Computed values

[PBE0] SnSi4 (R-3m): calculated band gap Eg = 1.2 eV
[PBEsol] Sc2InYN4 (Cmmm): GH = 119.0 GPa, E_Hill = 295.7 GPa, νH = 0.242, longitudinal sound velocity vl (polycrystalline) = 7.718 km/s, vt (polycrystal) = 4.503 km/s
[PBEsol] Bi4O7 (P-1) (remark: doubtful): εs = 38
[PET-OMAD-S (machine-learned potential)] HgPbSe2 (P-4m2): V/N = 33 Å^3/atom